rev-vdW-DF2 run on trigonal Zr₃IrGa₅ (space group P31m), Sn substituting for Ga (12-fold site), 1 of 15 replaced (remark: doubtful: it includes the strain energy of another functional's geometry) finished: substitution energy = 1.24 eV
DFT-PBEsol run on 4H-BaRuO₃ (space group P6₃/mmc), Cs substituting for Ba (site 1 of 2), 1 of 8 replaced (remark: doubtful: two programs disagree under PBEsol) finished: substitution energy = 3.30 eV